MnCuSe2 (P3m1) was studied in GGA-PBE, where its volume equals 23 Å³ per atom.

Within LAK, Ga2InScO6 (P-3m1) is found to have a hole effective mass m_h* harmonically averaged over directions of 2.401 m0.

Within MACE-MPA-0 (machine-learned potential), a 2D sheet of VSn2Se6 (in-plane strain: +3%, biaxial) is found to have an E_strain of 13.37 meV/atom and an average in-plane stress σ_2D (+ tensile, − compressive) of 1.596 N/m.

Within RPBE, GaAlSb2 (P-4m2) (-3% biaxial strain in the (001) plane) is found to have a softest optical mode frequency at q = 0 (negative if unstable) of 57.85 cm⁻¹.

Au3AsS3 (R3m) was studied in r²SCAN, where its softest optical mode frequency at q = 0 (negative if unstable) equals -80.85 cm⁻¹.

Within GGA-PBEsol, Hf3Si3N8 (R3) (remark: doubtful) is found to have a hole effective mass m_h* harmonically averaged over directions of 1.504 m0.

Within MACE-MPA-0 (machine-learned potential), Ru2CoPtAl4 (Cmmm) is found to have a bulk modulus B of 200 GPa.

AlNaS2 (I4_1/amd) was studied in GGA-PBEsol, where its hole effective mass m_h* harmonically averaged over directions equals 0.453 m0.

ScBr2 (Fm-3m) was studied in rev-vdW-DF2, where its N(E) within ~0.2 eV of E_F equals 1.992 states/eV per atom and its avg. Fermi velocity v_F equals 1.182 10⁵ m/s.

Within LDA, Sn3CaBa2O9 (P4/mmm) (constrained to the Ba2CaTi3O9 lattice) is found to have a conduction-band effective mass of 0.23 m0.

A 2D sheet of Nb2SeTe3 (uniaxial ε = -0.8% along the shortest lattice translation) was studied in GGA-PBEsol, where its lattice parameter a equals 3.513 angstrom, its lattice parameter b equals 6.220 angstrom, its ⟨d_NN⟩ equals 2.667 angstrom, its height difference Δz between the highest and lowest atoms equals 3.779 angstrom, its shortest Se–neighbor distance in the first coordination shell equals 2.556 angstrom and its largest Se–ligand distance in the first coordination shell equals 2.560 angstrom.

Within GGA-PBE, In3GaN4 (Pm) ((001) biaxial strain, ε = +2%) is found to have a largest N–ligand distance in the first coordination shell of 2.244 angstrom and an out-of-plane strain ε_⊥ for the (001) orientation of -1.535 %.

GaIn3N3As (Pm) ([100] axis strained uniaxially by -3.6%) was studied in LDA, where its N(E) within ~0.2 eV of E_F equals 0.104 states/eV per atom, its E_strain equals 12.29 meV/atom and its applied uniaxial stress (σ > 0 for tension) equals -6.364 GPa.

Within PBE+D3(BJ), Sb2Se2Te (R-3m) ([1-100] axis strained uniaxially by -0.5%) is found to have a softest optical mode frequency at q = 0 (negative if unstable) of 58.17 cm⁻¹.

Within GGA-PBE, PbCd2SSe2 (P-3m1) is found to have a C33 of 90.92 GPa, a C44 of 27.43 GPa, a VRH Poisson's ratio of 0.316, a polycrystalline longitudinal sound velocity of 3.608 km/s, an isotropic aggregate V_S of 1.871 km/s and an elastic Debye temperature θ_D of 214.4 K.

Within PET-MAD-S 1.6+D3(BJ) (machine-learned potential), GaInPAs (Pmn2_1) ((001) biaxial strain, ε = +1%) is found to have a volume of 24 Å³ per atom.